| Formula | Case | Functional | Remark | Nuclear quadrupole coupling constant C_Q of ¹⁷O [MHz] | EFG tensor asymmetry |
|---|---|---|---|---|---|
| amorphous-phase InGaZnO$_{4}$ | O atom (of a hydroxyl; neighbours Ga at 1.86 Å (which has 5 O), In at 2.14 Å (5 O); H at 0.982 Å; 0.98 Å from the defect) at interstitial H (charge -1; as a hydroxyl; nearest metals Ga at 2.3 Å, In at 2.8 Å, In at 2.9 Å, In at 3.2 Å and In at 3.3 Å) | r2SCAN | such values missed their lab check; a learned potential made the glass; it may ionize in a larger cell; metals trap two of the electrons, and in HSE06 such forms are almost never as stable as charge +1 | 6.57 | 0.73 |